Computed values

According to DFT-HSE06, the (11-20) surface of LaZnSi (P-6m2) (16.7 Å film) (remark: doubtful: it includes the strain energy of another functional's geometry) has an E_surf of 1.4 J/m². At the LAK level, V₆MoSi (Pm-3) shows a DOS near E_F (about ±0.4 eV) of 0.837 states/eV per atom. At the DFT-r2SCAN level, a Bi substitutional on Sn (Bi_Sn) in Sn₆SiO₈ (I-4m2) (1 in 12) shows a total spin moment m_s of the cell of 1 Bohr magnetons and a max. atomic spin moment m_s of 0.127 Bohr magnetons. According to BEEF-vdW, RaBe₂P₂ (I4/mmm) (remark: doubtful: it includes the strain energy of another functional's geometry) has a ΔE_f of -0.7 eV/atom. At the rMS-RPBEl level, the (100) surface of Ba2Sr3Pd (Immm) (11.0 Å film) (remark: doubtful: it includes the strain energy of another functional's geometry) shows an E_surf of 0.4 J/m². According to DFT-HSE06, a neutral As vacancy (site 6 of 7) in Ga3Al5As7Sb (Cm) (32-atom cell, from the pure elements) (remark: doubtful: it includes the strain energy of another functional's geometry) has a ΔE_f of 4.2 eV. At the DFT-HSE06 level, a HgZn₃S₃Te(11-20) slab (P3m1) (6.0 Å film) shows a nearest-neighbor distance averaged over all atoms of 2.353 angstrom, a distance between the top and bottom atomic planes of the slab of 4.759 angstrom and a smallest interatomic separation of 2.253 angstrom. According to DFT-PBEsol, Ti₃CuAl₂ (P2/m) has a bulk modulus B_0 of 126 GPa.